First-principles data

Compound  Space group  Case  Theory  Computed band gap E<sub>g</sub> [eV]
YScO2H2  P-4m2  -  HSE  4.4
ScCsSe<sub>2</sub>  R-3m  using the CsScS<sub>2</sub> cell parameters  LAK  1.6
Al6NP5  Pmm2  -  HSE  1.1
BAl<sub>2</sub>N<sub>3</sub>  Cc  +2% biaxial (100) strain at constant perpendicular cell length  LMBJ  4.5
TiGeO4  Cmmm  on the lattice of HfGeO4  DD-PBE0  2.3
MgSi5  P-6m2  -  mBEEF  0.0
AlIn<sub>2</sub>ScN<sub>4</sub>  P2/m  -  GGA-PBEsol  0.9
GaAlAg<sub>2</sub>O<sub>4</sub>  P-3m1  1/1 superlattice  DD-PBE0  2.4